| Compound | Symmetry | Functional | Result |
|---|---|---|---|
| HfIrSn | P-62m | r2SCAN | main component V_zz of the EFG tensor at Hf -9.61 ×10²¹ V/m²; Hf-site field-gradient asymmetry parameter 0.77; abs(C_Q) for Hf 783 MHz |
| Ca5Si2Sb | I4/mcm | r2SCAN | E_hull 0.0 meV per atom; cohesive energy of the solid 3.60 eV atom⁻¹; DFT+SOC formation energy -0.808 eV atom⁻¹ |
| KOsCl6 | R-3 | r2SCAN+rVV10 | abs(C_Q) for Os 26.1 MHz; maximum osmium nuclear quadrupole resonance (NQR) frequency 13.0 MHz |
| Pd9Pt2Ag | P4/mmm | r2SCAN | main component V_zz of the EFG tensor at Pt -1.21 ×10²¹ V/m²; Pt-site field-gradient asymmetry parameter 0.00 |